r²SCAN run on amorphous InGaZnO4 with a low mass density of 5.24 g cm⁻³, In atom (bonded to 5 O; 3.99 Å from the defect) at an O vacancy holding two H (charge +2; as one H on metal and a hydroxyl; the missing O was bonded to 2 In and 2 Zn; nearest metals Zn at 1.9 Å, Zn at 2.0 Å, In at 2.3 Å, In at 2.7 Å and Ga at 3.5 Å) (remark: such values missed their lab check, which had only other elements; a learned potential made the glass) finished: ¹¹⁵In quadrupole coupling C_Q (eQV_zz/h) = 282 MHz, asymmetry ηQ of the quadrupole coupling tensor = 0.28